crystal; system; method; remark; result
Rh(CH3)(PF3)2···Al(CH3)2Cl product complex formed by gas-phase ligand exchange between RhCl(PF3)2 and Al(CH3)3; singlet spin state; ωB97X-D3(BJ); -; "Rh-Cl distance (bond that the reaction breaks) 3.73 Å; Rh-Cl Mayer bond order (bond that the reaction breaks) 0.00; Al-C distance (bond that the reaction breaks) 3.01 Å; Al-C Mayer bond order (bond that the reaction breaks) 0.06; Rh-C distance (bond that the reaction forms) 2.10 Å; Rh-C Mayer bond order (bond that the reaction forms) 0.91"
lone zirconium adatom on suspended monolayer graphene with a subnanometre pore of one missing C6 ring, its 6 rim atoms replaced by nitrogen; -; RPBE on r2SCAN+rVV10 geometries; the same calculation in r2SCAN+rVV10 missed its lab check; "binding energy (at its deepest site, against the free atom, positive if bound) 7.59 eV; energy relative to an adatom on the pristine sheet (at its deepest site) -6.20 eV"
Au adatom on free-standing monolayer 2H-WS2; -; rev-vdW-DF2; not checked against measurements; formation energy when neutral (from fcc Au) 2.54 eV
second transition state in the aqueous cleavage of the Si-Si bond of SiH2(OH)-SiF3 (a cluster model of silicon) by HF2⁻; "3 further explicit waters, etchant at 1 mol/L, associative path; at this point: Si-Si breaks"; ωB97M-V/SMD//B3LYP-D4; -; "Si-Si Wiberg bond order (bond to the leaving group) 0.43; intrinsic atomic orbital charge on the central Si 1.25 e; intrinsic atomic orbital charge on the leaving Si 1.18 e"